Simulation summary

SevenNet-0 (machine-learned potential) gives CrHfAs2 (P-3m1) a V/N of 19 Å³/atom.